Simulation summary

1. Zn₂HgCdMg₂Te₆ (P2, no. 3): DFT (LDA) (remark: doubtful: the cell isn't fully relaxed) average volume per atom 28.0 Å^3/atom
2. Sn₂Al₃CuY₃ (P-62m, no. 189): DFT-PBEsol lowest ω_opt(Γ) (< 0 if imaginary) 89.06 cm^-1, ab-plane electron-phonon resistivity at room temperature 28.53 uOhm cm, phonon resistivity ρ_ph parallel to c at room temperature 35.66 uOhm cm, total EPC strength λ 0.332, conduction-electron mean free path at room temperature 6.901 nm